Q: What does RPBE give for vacancy-mediated titanium diffusion on the nickel sublattice in Ni (nickel) (path: the lowest for long-range travel) (remark: this method missed its lab check)?
A: The lowest principal value of the elastic dipole difference, saddle point minus orientation-averaged ground state (positive = expansive) is -1.7 eV, the intermediate principal value of the saddle-point elastic dipole tensor relative to the orientation-averaged ground state (positive = expansive) is 0.8 eV and the largest principal value of the saddle-point elastic dipole tensor relative to the orientationally averaged ground-state dipole tensor (positive for lattice expansion) is 7.8 eV.

Task: estimate the optB88-vdW//rev-vdW-DF2 result for the reaction Al(CH3CH(CH2)CH3)2Cl* → Al(CH3CH(CH2)CH3)2* + Cl* on Al-terminated NiAl(100) (remark: the same calculation in rev-vdW-DF2 missed its lab check).
Answer: forward barrier E_a,fwd, referenced to the adsorbed reactant 0.21 eV and transition-state energy relative to the gas-phase reactant -2.19 eV

Q: What does DFT-r2SCAN give for a Zn atom (bonded to 5 O; 2.56 Å from the defect) at interstitial H (charge +1; as a hydroxyl; nearest metals Ga at 2.4 Å, Zn at 2.6 Å, Zn at 2.6 Å, Ga at 2.6 Å and Zn at 2.7 Å) in amorphous Ga-Zn-O with Ga:Zn = 1:1 (remark: not checked against measurements; a learned potential made the glass; without the cell's charged background, about 0.2 eV higher per unit of positive charge; with the core hole its sign may differ)?
A: The Zn 1s binding energy shift without final-state effects, relative to the Zn average in the defect-free film is 0.25 eV and the initial-state ΔBE(Zn 1s) vs. the same atom without the defect is 0.11 eV.

Q: What does rev-vdW-DF2 give for Al(N(CH3)2)3 adsorbed on Al-terminated RuAl(100) precovered with 5.0 Cl per nm² (supercell area of 1.61 nm²)?
A: The net Bader charge of the adsorbate is -0.11 e, the change in surface work function after adsorption is -0.72 eV and the highest unscaled harmonic adsorbate frequency ω_max is 3046 1/cm.

Q: What does r2SCAN on HSE06 geometries give for the magnesium-hafnium pair (Mg_Si–Hf_Si) in low quartz (silicon dioxide) (charge -1, spin 1/2, about C1 symmetry, nucleus: Si with 4 O at 1.61 to 1.62 Å, 3.14 Å from the atom with the most spin) (remark: HSE06, which gave the structure, may spread the hole too far; the isotropic part lacks core polarization)?
A: The isotropic part of the ²⁹Si hyperfine tensor is 0.29 MHz and the axial spin-dipolar term b of the ²⁹Si A-tensor (A∥ = a_iso + 2b) is -0.41 MHz.

Q: What does DFT-r2SCAN give for amorphous Na₂Si₂O₅ with one added La atom (charge state +3, averaged over cells) (remark: not checked against measurements; a learned potential made the glass; a saddle is unconfirmed; a lower path may be missing)?
A: The migration energy barrier to a distance of 10 Å, referenced to the lowest site is 3.35 eV.

Q: What does PBEsol on HSE06 geometries give for a rhodium interstitial defect (Rhᵢ) in monoclinic hafnium dioxide (charge +2, spin 1/2, about Ci symmetry, nucleus: O with 4 Hf at 2.18 to 2.28 Å, 2.61 Å from the atom with the most spin, mean of 2 alike)?
A: The ¹⁷O Fermi contact term is -38.5 MHz, the A_dip(¹⁷O) (A∥ = A_iso + 2A_dip) is -14.2 MHz and the Voronoi spin population of the atom is 0.095 electrons.

Q: What does r2SCAN on HSE06 geometries give for the oxygen-hafnium pair (Oᵢ–Hf_Ga) in beta-gallia (charge 0, spin 1/2, on the Ga site with 6 O at a mean 2.00 Å, about C1 symmetry, nucleus: O with 3 Ga at 1.84 to 1.94 Å, 2.2 Å from the atom with the most spin) (remark: this charge is never the stable one; in a test radical the isotropic part was over 25% off the all-electron value)?
A: The ¹⁷O Fermi contact term is -50.2 MHz and the A_dip(¹⁷O) (A∥ = A_iso + 2A_dip) is -25.1 MHz.

Q: What does a mean-field microkinetic model on optB88-vdW//rev-vdW-DF2 (worse than guessing on published processes) give for thermal ALD of Ni2Al3 on Al-terminated Ni2Al3(10-11) from Ni(tmeda)Cl2, then AlH3(N(CH3)3) (doses: 10 Pa for 2 s then 100 Pa for 10 s, with 5 s purges, tmeda: tetramethylethylenediamine) (remark: this model missed its lab check; the precursor already loosens a ligand as it lands; the model has no sink for the precursor's carbon, so any that stays limits growth; some by-products' volatility is assumed; the cycles deposit an excess of the co-reactant's metal, off the film's composition; the amount may depend on the film's assumed reach; the co-reactant alone keeps depositing its own metal)?
A: The net Al deposition per ALD cycle at 200 °C is 400000 atoms/nm² and the net Ni deposition per ALD cycle at 200 °C is 25 atoms/nm².

Task: estimate the G0W0@ωB97X-D3(BJ)//ωB97X-D3(BJ) result for gaseous GeH2(C2H4) (name: (ethylene)dihydridogermanium) (remark: not checked against measurements).
Answer: IE of occupied level 8, numbered from the top with degenerate levels merged 20.3 eV and IE of occupied level 9, numbered from the top with degenerate levels merged 25.3 eV

Task: estimate the HISS + one-dimensional multiphonon theory with HSE06 coupling result for the sulfur-sulfur pair (S_Si–S_Si) in Si (silicon) (overall spin moment 1 μB when the defect charge is +1, 0 μB when it is 0) (remark: depends on the cell's size; from an extrapolated curve; other routes probably dominate; such values missed their lab check badly, and real capture can be far faster).
Answer: direct MPE electron capture cross section at room temperature (initial charge +1) 5.4e-15 cm²

Q: What does optB88-vdW//rev-vdW-DF2 give for the reaction Ni(CH2CHCH2)(Cp)* → Ni(cyclo[CCHCHCHCH])(CH2CHCH2)* + H* on Si-terminated NiSi2(111) precovered with 15.6 Ni per nm² (1.15 nm² cell) (remark: the same calculation in rev-vdW-DF2 missed its lab check on clean surfaces' barriers)?
A: The forward barrier E_a,fwd, referenced to the adsorbed reactant is 1.03 eV and the transition-state energy relative to the gas-phase reactant is -1.27 eV.

Q: What does r2SCAN+rVV10 give for an Al atom (bonded to 3 H and N, and to O of the surface) of intact adsorbed AlH3(NEtMe2) on α-Al₂O₃ (0001) (hydroxylated, bridging OH: 15.3 nm⁻²) (adsorbed at an areal density of 0.73/nm²)?
A: The d_min(Al–H) is 1.62 Å, the maximum Al–H bond length is 1.64 Å, the r(Al-N) is 2.23 Å, the bond length between adsorbate Al and surface O is 1.99 Å and the height h above the top non-H atom of the adsorbate-free slab is 2.1 Å.

Task: estimate the DFT-r2SCAN result for Cu substituting for Si at the Σ3 (112)[11̄0] symmetric tilt boundary in fluorite CoSi₂ (solute on the Si site 2.1 Å away from the interface plane, boundary area of 1.04 nm² per solute atom) (remark: not checked against measurements).
Answer: segregation energy E_seg (zero: solute substituting in bulk CoSi₂, negative: bound) -0.55 eV

Task: estimate the harmonic transition-state theory on RPBE//rev-vdW-DF2 result for the reaction MoCp(CO)2(NO)* → MoCp(CO)(NO)* + CO* on Mo(321) precovered with 6.6 CO per nm² (supercell area of 1.67 nm²) (remark: the saddle has no imaginary mode on a rigid slab; may be too fast, as any rise to the separated fragments isn't counted).
Answer: log10 of the forward rate constant in s⁻¹ at 200 °C 11.4, log10 of the forward rate constant in s⁻¹ at 300 °C 11.7, log10 of the forward rate constant in s⁻¹ at 400 °C 11.9 and log₁₀ of the reaction probability per gas-surface collision at 300 °C, without blocking by the layer 0.0

Q: What does HSE06 on r2SCAN+rVV10 geometries give for perovskite BaTiO₃ with 2 K at Ba sites and 2 Nb at Ti sites among 8 formula units (1 SQS cell, stress = 0) (remark: not checked against measurements)?
A: The energy with respect to 0.75 BaTiO₃ + 0.25 KNbO₃ in their perovskite phases is 35.6 meV per formula unit.

Task: estimate the LAK on r2SCAN geometries result for a Ga atom (bonded to 5 O at 1.84 to 2.08 Å) in amorphous In-Ga-O with In:Ga = 1:5 (non-defective cell, melt-quench realization 7) (remark: such values missed their lab check; a learned potential made the glass; the sign means little, as η is near 1).
Answer: ⁷¹Ga quadrupolar coupling constant C_Q -21.7 MHz

Task: estimate the harmonic transition-state theory on r2SCAN+rVV10//rev-vdW-DF2 result for *(CH₃)₃CNH₂ → *CH₃C(CH₂)(CH₃)NH₂ + *H on CH₂CHCH₂*-precovered Rh(111), 3.0 CH₂CHCH₂* nm⁻² (supercell area of 1.01 nm²) (remark: the same calculation in rev-vdW-DF2 missed its lab check on clean surfaces' barriers; any barrier to entering the layer is left out; the slab's lower magnetic state isn't used; may be too fast, as any rise to the separated fragments isn't counted).
Answer: log₁₀ of the reaction probability per gas-surface collision at 300 °C, without blocking by the layer -3.8

Task: estimate the HSE06 on r2SCAN geometries result for a Ga atom (bonded to 4 O; 3.00 Å from the defect) at an O vacancy (charge +2; the missing O was bonded to 1 Ga and 2 Zn; nearest metals Zn at 2.3 Å, Zn at 2.4 Å, Ga at 2.5 Å, Zn at 2.9 Å and Ga at 3.0 Å) in amorphous In-Ga-Zn-O (In:Ga:Zn = 1:3:6) (remark: such values missed their lab check; a learned potential made the glass).
Answer: ⁷¹Ga quadrupolar coupling constant C_Q -15.5 MHz

Task: estimate the DD-r2SCAN result for antisite boron on the nitrogen sublattice (B_N) in h-boron nitride (overall spin moment 0 μB when the defect charge is 0, 1 μB when it is -1).
Answer: (0/−) defect level above the top of the valence band 3.94 eV and (0/−) defect level below the bottom of the conduction band 2.80 eV

Q: What does DFT-r2SCAN give for amorphous Si₄O₅N₂ with one added Ge atom (averaged over the lowest-energy site in each cell) (remark: not checked against measurements; a learned potential made the glass; charge or spin leaves the guest in some cells)?
A: The (2+/+) defect level above the top of the valence band is 1.53 eV and the (+/0) defect level above the top of the valence band is 1.67 eV.

Q: What does RPBE//r2SCAN+rVV10 give for the reaction OH* + HCOOH → O2CH* + H2O (surface group's replacement) on hydroxylated wurtzite ZnO(0001) with 5.6 bridging OH/nm² (1.08 nm² supercell) (remark: not checked against measurements; no saddle was found; the polar slab has an unscreened field; the product isn't quite the equation's)?
A: The effective energy barrier including the desorption step (largest climb from any state to any later state) is 0.64 eV.

Q: What does r2SCAN with half a core hole give for an O atom (of a hydroxyl; neighbours Ga at 1.90 Å (which has 4 O), Zn at 2.07 Å (5 O); H at 0.978 Å; 0.98 Å from the defect) at interstitial H (charge +1; as a hydroxyl; nearest metals Ga at 2.4 Å, Zn at 2.6 Å, Zn at 2.8 Å, Ga at 2.8 Å and In at 3.0 Å) in amorphous In-Ga-Zn-O (In:Ga:Zn = 1:1:2) (broadening = 1 eV, energy calibrated to expt. ZnO peak) (remark: not checked against measurements; a learned potential made the glass)?
A: The absorption cross-section at the only O K-edge peak is 1.64 Mb.

Q: What does rev-vdW-DF2 give for the reaction Ti(N(CH3)2)2Cl2* → Ti(N(CH3)2)Cl2* + N(CH3)2* on Si-terminated C54-TiSi2(111) precovered with 8.8 Cl per nm² (supercell area of 1.36 nm²) (remark: this method missed its lab check on clean surfaces' barriers; the surface itself rearranges; the layer rearranges into a lower form than its reference; counts from the reactant's rearranged layer; the top may be too high, as its layer is in a higher form than the reactant's; the search may have missed a lower arrangement of the layer; may include a further rebuilding of the surface; DFT didn't follow the whole path)?
A: The forward barrier E_a,fwd, referenced to the adsorbed reactant is 3.73 eV.